Computed values

Formula & System & Theory & Remark & Result \\
\hline
CH3CHCC* → CH3CCC* + H* on Co/Si-terminated CoSi2(110) & - & r2SCAN+rVV10//rev-vdW-DF2 & not checked against measurements & reaction energy (each species adsorbed separately) -0.24 eV \\
the reaction SiHBr2* → SiBr2* + H* on Sc/Si-terminated ScSi(010) (axes c < a < b) & - & RPBE//rev-vdW-DF2 & not checked against measurements; an adsorbate has partly split & reaction energy (each species adsorbed separately) -0.20 eV \\
(010) surface of fluorinated β-Ga2O3, 11.6 F atoms/nm² & ligand transfer F* + NbCl5 → Cl* + NbFCl4, which hands Cl to a top Ga atom (originally bonded to 3 F and 2 O), 1.37 nm² cell & RPBE//r2SCAN+rVV10 & not checked against measurements; the ligand ends on another atom; the surface is metastable, as it has a lower form & reaction energy (from the most strongly bound state found to the separated products) 0.31 eV \\
Si(100)-(2×1), with one OH and one H on each dimer, and every OH on the same side of the row & reaction O-H* + O-Ti(NMe2)3* → (O)2Ti(NMe2)2* + HNMe2 (later ligand exchange; following O-H* + Ti(NMe2)4 → O-Ti(NMe2)3* + HNMe2; the grafted Ti is bonded to one O of the surface), 1.18 nm² cell & rev-vdW-DF2//r2SCAN+rVV10 & not checked against measurements; may be largely strain & reaction energy (to the separated products) -0.01 eV; reaction energy (to the adsorbed products, before desorption) -0.45 eV; desorption energy of the gaseous product 0.44 eV \\
elementary step cyclo[CH(SiCl3)CHCHCHCH]* → cyclo[CH(SiCl2)CHCHCHCH]* + Cl* on tetragonal MoSi2(110) with mixed Mo/Si termination & - & RPBE//rev-vdW-DF2 & not checked against measurements & reaction energy (each species adsorbed separately) -0.85 eV \\
β-Si3N4(0001) surface with 6.0 NH2 and 6.0 NH groups per nm² & etch step (*N)2SiF2 + HF(g) + H2O(g) → (*N)SiF3 + *NH + H2O(g) (HF breaking the Si-N back bond, with H2O as the proton's relay; once the site has reacted with 1 HF; the site also has a dative bond to *NH2), 1.50 nm² cell & RPBE//r2SCAN+rVV10 & not checked against measurements; other bonds change too & reaction energy (from the separated reactants to the separated products, at the best site found) -1.49 eV \\
the reaction CH3CH2I* → CH2CH2I* + H* on Ir(111) precovered with 7.8 CO per nm² & 1.03 nm² cell & r2SCAN+rVV10//rev-vdW-DF2 & not checked against measurements; the layer rearranges into a higher form than its reference, and a lower one may exist & reaction energy (each species adsorbed separately) 0.44 eV \\
reaction Al(dmap)I2* → AlI2* + dmap* on Al/Cu-terminated θ-CuAl2(101) & dmap: 1-dimethylamino-2-propoxide & optB88-vdW//rev-vdW-DF2 & this method puts whole depositions too far uphill & reaction energy (each species adsorbed separately) 0.09 eV \\
amorphous Ta2O5 surface with an OH density of 4.7 nm⁻² & reaction O-H* + O-Zr(NMe2)3* → (O)2Zr(NMe2)2* + HNMe2 (later ligand exchange; following O-H* + Zr(NMe2)4 → O-Zr(NMe2)3* + HNMe2; the grafted Zr is bonded to two O and one OH of the surface), 1.27 nm² cell & r2SCAN+rVV10 & not checked against measurements; one patch of a glass that a learned potential made; the proton has already passed before the step; the starting fragment isn't quite the equation's & reaction energy (to the separated products) 1.16 eV; reaction energy (to the adsorbed products, before desorption) 0.47 eV; desorption energy of the gaseous product 0.69 eV \\
bond scission of adsorbed CH3C(O)O that gives CH2C(O)O* and H* on rhodium (100) & - & r2SCAN+rVV10//rev-vdW-DF2 & not checked against measurements & reaction energy (each species adsorbed separately) -0.21 eV \\
the reaction Hf(NH2)CpCl3* → Hf(HCl)Cp(NH)Cl2* on Hf/N-terminated HfN(100) & - & RPBE//rev-vdW-DF2 & this method puts whole depositions too far uphill; an adsorbate's ring lies on the surface, and has nearly left its metal & reaction energy (each species adsorbed separately) 2.14 eV \\
the reaction CH3CHCH2* → CH3CHCH* + H* on Al/Ru-terminated RuAl(110) & - & rev-vdW-DF2 & not checked against measurements & reaction energy (each species adsorbed separately) -0.22 eV \\